DFT (r2SCAN) predicts that EuMoO<sub>4</sub>F (P2<sub>1</sub>/c) (temperature: 600 K) has a frequency below which heat is carried (50%) of 44 cm-1 and a frequency below which heat is carried (90%) of 743 cm-1.
DFT (r2SCAN) gives AgCo5S8 (F-43m) (at 600 K) a frequency below which heat is carried (50%) of 42 cm-1 and a frequency below which heat is carried (90%) of 154 cm-1.
DFT (r2SCAN) gives scandium aluminum nitride (ScAl<sub>7</sub>N<sub>8</sub>) (Cm) (temperature: 600 K) a frequency below which heat is carried (50%) of 136 cm-1 and a frequency below which heat is carried (90%) of 398 cm-1.
DFT (r2SCAN) gives lanthanum gallium oxide (La<sub>4</sub>Ga<sub>6</sub>O<sub>15</sub>) (Ima2) (temperature: 300 K) a frequency below which heat is carried (50%) of 48 cm-1 and a frequency below which heat is carried (90%) of 264 cm-1.
DFT (r2SCAN) predicts that 2H-silicon carbide (temperature: 600 K) has a frequency below which heat is carried (50%) of 201 cm-1 and a frequency below which heat is carried (90%) of 400 cm-1.
r2SCAN+U predicts that barium lanthanum manganese oxide (Ba<sub>2</sub>La<sub>2</sub>Mn<sub>4</sub>O<sub>11</sub>) (Cmmm) (temperature: 300 K) has a frequency below which heat is carried (50%) of 59 cm-1 and a frequency below which heat is carried (90%) of 253 cm-1.
r2SCAN+rVV10 predicts that Cd<sub>2</sub>SnGeAs<sub>4</sub> (I-4) (temperature: 600 K) has a frequency below which heat is carried (50%) of 26 cm-1 and a frequency below which heat is carried (90%) of 79 cm-1.
DFT (r2SCAN) gives scandium gallium oxide (ScGaO<sub>3</sub>) (R-3) (temperature: 300 K) a frequency below which heat is carried (50%) of 83 cm-1 and a frequency below which heat is carried (90%) of 228 cm-1.
r2SCAN+U gives MnTi<sub>2</sub>GeO<sub>6</sub> (R3) (temperature: 300 K) a frequency below which heat is carried (50%) of 66 cm-1 and a frequency below which heat is carried (90%) of 264 cm-1.
DFT (r2SCAN) gives strontium zinc oxide (SrZnO<sub>2</sub>) (Pnma) (temperature: 300 K) a frequency below which heat is carried (50%) of 67 cm-1 and a frequency below which heat is carried (90%) of 186 cm-1.
DFT (r2SCAN) predicts that zirconium titanium nickel antimonide (Zr<sub>2</sub>TiNi<sub>4</sub>Sb<sub>4</sub>) (I-42m) (temperature: 300 K) has a frequency below which heat is carried (50%) of 55 cm-1 and a frequency below which heat is carried (90%) of 145 cm-1.
DFT (r2SCAN) predicts that olivine-type Mn<sub>2</sub>GeSe<sub>4</sub> (temperature: 600 K) has a frequency below which heat is carried (50%) of 37 cm-1 and a frequency below which heat is carried (90%) of 85 cm-1.